Formula  Space group  System  Theory  Remark  Result
orthorhombic Li6Be3Si2Ge  Imm2, #44  -  PBEsol  doubtful: the gap is so narrow that the bands may be inverted  hole effective mass m_h* harmonically averaged over directions 0.112 mₑ
(11-20) hexagonal ScAgGa surface  P63/mmc, #194  8.9 Å film  r2SCAN  -  DOS near E_F (about ±0.2 eV) 0.675 states/eV per atom